formula  symmetry  case  method  remark  result
SnZn3Se2Te2  Amm2  -  DFT (LDA)  -  mean electron effective mass 0.31 electron masses
Nb₂TaSi₆  C222  -  TPSS  doubtful: it includes the strain energy of another functional's geometry  formation energy -0.60 eV per atom
SnHfSe₂Te₂  P3̄m1  -  rev-vdW-DF2  -  volume 29.0 Å³ per atom
Li2BeZnSb2  P-4m2  -  DFT-r2SCAN  -  formation energy -0.34 eV per atom
Zn₃Au₂Ni  P4/mmm  -  SevenNet-0 (machine-learned potential)  -  shear modulus (Hill average) 6.21 GPa; Young's modulus (Hill average) 18.32 GPa; elastic constant C11 127.4 GPa; elastic constant C12 116.6 GPa; elastic constant C13 118.1 GPa; elastic constant C33 131.5 GPa
AlIn₇P₈  F4̄3m  -  DFT-PBEsol  without LO-TO splitting  highest zone-center phonon frequency 376 cm⁻¹
Mo₂BaO₄  I4₁/amd  lattice fixed to that of CaMo₂O₄  DFT-r2SCAN  -  mean distance to the nearest neighbour 2.111 Å; mean distance from the Ba site to its 4 nearest neighbours 2.361 Å
ThCdF₆  Fm3̄m  lattice fixed to that of CaThF₆  DFT-HSE06  without LO-TO splitting  highest zone-center phonon frequency 569 cm⁻¹